First-principles data

FeTi2Si2 (space group C2/m) / DFT-PBEsol (remark: doubtful: the average over energy may be far from the value at the Fermi level itself, and can even change the other way) / electronic density of states near the Fermi level (within about 0.4 eV): 0.669 states/eV per atom
TaNbNi10 (space group P-1) / DFT-PBEsol / electronic density of states near the Fermi level (within about 0.4 eV): 0.939 states/eV per atom / mixing energy relative to TaNi5 and NbNi5 in the C2/m structure: -0.021 meV per atom
La8Ge5Te (space group I-4), substitutional Pb impurity at the Ge site (Pb_Ge) (site 1 of 2), sublattice concentration 1/10 / optPBE-vdW / electronic density of states near the Fermi level (within about 0.4 eV): 0.773 states/eV per atom
Pt4InP (space group P4/mmm), neutral Pt-on-In antisite, 24-atom cell / DFT-PBEsol / electronic density of states near the Fermi level (within about 0.4 eV): 0.423 states/eV per atom
Ti3ZnN (space group P6_3/mmc) / DFT-PBEsol / electronic density of states near the Fermi level (within about 0.4 eV): 0.496 states/eV per atom
UNi2P2 (space group I4/mmm), substitutional Pd impurity at the Ni site (Pd_Ni), sublattice concentration 1/10 / WC / electronic density of states near the Fermi level (within about 0.4 eV): 1.316 states/eV per atom / spin polarization P close to the Fermi level: 40.08 % / net μ_spin per cell: 7.842 μ_B / largest atomic spin magnetic moment: 1.386 μ_B
Ir5Pd (space group P-3m1) / AM05 / electronic density of states near the Fermi level (within about 0.4 eV): 1.024 states/eV per atom
Fe9O10 (space group P-1), neutral O-site vacancy (V_O) (site 4 of 5), 38-atom supercell / DFT (LDA) (remark: not the ground state) / electronic density of states near the Fermi level (within about 0.4 eV): 0.769 states/eV per atom / spin polarization P close to the Fermi level: -43.60 % / net μ_spin per cell: 70.89 μ_B / largest atomic spin magnetic moment: 3.685 μ_B
TaW4Si10 (space group I4/mmm), substitutional Re impurity at the W site (Re_W) (site 1 of 2), 12.5% Re-doped / DFT-PBEsol / electronic density of states near the Fermi level (within about 0.4 eV): 0.178 states/eV per atom
Ta7Nb5 (space group Cmmm), substitutional Zr impurity at the Nb site (Zr_Nb) (site 3 of 3), sublattice concentration 1/10 / r2SCAN+SOC / electronic density of states near the Fermi level (within about 0.4 eV): 1.343 states/eV per atom
Zr5Pb3Te (space group P6_3/mcm) / DFT-r2SCAN / electronic density of states near the Fermi level (within about 0.4 eV): 0.469 states/eV per atom
SnGe5Si2 (space group P3m1), As substituting for Si (site 4 of 4), 1 in 12 / DFT-PBEsol / electronic density of states near the Fermi level (within about 0.4 eV): 0.174 states/eV per atom
WMo2AlN4 (space group P3m1) / optPBE-vdW / electronic density of states near the Fermi level (within about 0.4 eV): 0.568 states/eV per atom
MgInBi (space group Pnma) / DFT-HSE06 (remark: doubtful) / electronic density of states near the Fermi level (within about 0.4 eV): 0.169 states/eV per atom
WMoO4 (space group C2/m), substitutional In impurity at the Mo site (In_Mo), sublattice concentration 1/6 / DFT-r2SCAN / electronic density of states near the Fermi level (within about 0.4 eV): 0.334 states/eV per atom
WCo4Al (space group P-3m1) / WC / electronic density of states near the Fermi level (within about 0.4 eV): 1.295 states/eV per atom / spin polarization P close to the Fermi level: -26.96 % / largest atomic spin magnetic moment: 1.361 μ_B
La5Ag4Al (space group P4/mmm), substitutional Tl impurity at the Al site (Tl_Al), sublattice concentration 1/4 / DFT-HSE06 / electronic density of states near the Fermi level (within about 0.4 eV): 0.782 states/eV per atom
MoCu2Ru2Ni3 (space group Pmm2) / DFT-PBEsol / electronic density of states near the Fermi level (within about 0.4 eV): 1.118 states/eV per atom / VRH shear modulus G: 78.76 GPa / Young's modulus E in the Hill approximation: 213.1 GPa / maximum zone-centre phonon frequency ω_max of the modelled cell: 285.6 cm^-1 / mixing energy relative to MoRu4Ni3 and MoCu4Ni3 in the Pmm2 structure: 37.94 meV per atom / isotropic Poisson ratio (VRH): 0.353
TmFe4Cu3O12 (space group Im-3) / DFT-r2SCAN (remark: doubtful) / electronic density of states near the Fermi level (within about 0.4 eV): 0.422 states/eV per atom / spin polarization P close to the Fermi level: -35.68 % / largest atomic spin magnetic moment: 3.329 μ_B
Y2Ir4CoSi3 (space group P-4m2), Pd substituting for Ir (site 1 of 3), 1 in 16 / HSE12s / electronic density of states near the Fermi level (within about 0.4 eV): 0.409 states/eV per atom / spin polarization P close to the Fermi level: -4.05 % / net μ_spin per cell: 8.979 μ_B / largest atomic spin magnetic moment: 2.294 μ_B
Ta3AsP2 (space group P-6m2), substitutional S impurity at the P site (S_P), sublattice concentration 1/8 / SOGGA / electronic density of states near the Fermi level (within about 0.4 eV): 0.187 states/eV per atom
W2TiMoTe8 (space group P3m1) / r2SCAN+rVV10 / electronic density of states near the Fermi level (within about 0.4 eV): 0.230 states/eV per atom
RuNiGe4 (space group Fmmm) / r2SCAN+rVV10 / electronic density of states near the Fermi level (within about 0.4 eV): 0.393 states/eV per atom
Ba4Pd3 (space group I-43d) / r2SCAN+SOC / electronic density of states near the Fermi level (within about 0.4 eV): 0.567 states/eV per atom
MgCr4S8 (space group R-3m), substitutional Ti impurity at the Cr site (Ti_Cr) (site 2 of 2), sublattice concentration 1/8 / mBEEF / electronic density of states near the Fermi level (within about 0.4 eV): 0.350 states/eV per atom / spin polarization P close to the Fermi level: 76.06 % / net μ_spin per cell: 18.05 μ_B / largest atomic spin magnetic moment: 3.008 μ_B
AlB2-type TiB2 (space group P6/mmm), Re substituting for Ti, 1 in 8 / DFT-r2SCAN / electronic density of states near the Fermi level (within about 0.4 eV): 0.238 states/eV per atom
Nb2Ru2CN (space group Imma) / DFT-r2SCAN / electronic density of states near the Fermi level (within about 0.4 eV): 0.605 states/eV per atom / VRH shear modulus G: 169.0 GPa / Young's modulus E in the Hill approximation: 425.9 GPa / isotropic Poisson ratio (VRH): 0.260 / longitudinal sound velocity vl (polycrystalline): 7.423 km s⁻¹ / transverse wave speed cT in a polycrystalline solid: 4.227 km s⁻¹
Hf2InN (space group R3m), neutral Hf vacancy (site 2 of 2), 28-atom cell / DFT-PBEsol / electronic density of states near the Fermi level (within about 0.4 eV): 0.361 states/eV per atom
Ti2FeCoSb2 (space group I-42d), neutral Fe-on-Co antisite, 24-atom cell / DFT-PBEsol / electronic density of states near the Fermi level (within about 0.4 eV): 1.016 states/eV per atom / spin polarization P close to the Fermi level: -31.75 % / net μ_spin per cell: 4.55 μ_B / largest atomic spin magnetic moment: 0.875 μ_B
Mg2Cd2S3Se (space group Cmmm), neutral H in an interstitial position (H_i), 32-atom supercell / DFT-PBEsol / electronic density of states near the Fermi level (within about 0.4 eV): 0.053 states/eV per atom
Ta4CuTe4Se4 (space group F-43m), neutral Se antisite on the Te site (Se_Te), 52-atom supercell / r2SCAN+D3(BJ) / electronic density of states near the Fermi level (within about 0.4 eV): 0.669 states/eV per atom
Nb3B2 (space group P4/mbm), substitutional Mg impurity at the Nb site (Mg_Nb) (12-fold site), sublattice concentration 1/18 / DFT-PBEsol / electronic density of states near the Fermi level (within about 0.4 eV): 0.347 states/eV per atom